PBEsol gives monoclinic HfWO4 (hafnium tungsten oxide) in Pc, monoclinic (+2% uniaxial strain along [001]) a longest W–neighbour distance in the first coordination sphere of 2.175 angstrom.